A neutral Te interstitial in TeSe5 (P1) (30-atom cell, Te-rich) was studied in r²SCAN (remark: doubtful: it includes the strain energy of another functional's geometry), where its formation energy equals 2.82 eV.
A neutral Bi-on-Sb antisite (Bi_Sb) (site 1 of 3) in Bi1 Sb3 Se2 Te4 (No. 1) (30-atom cell, from the pure elements) was studied in PBE+D3(BJ), where its formation energy equals -0.27 eV.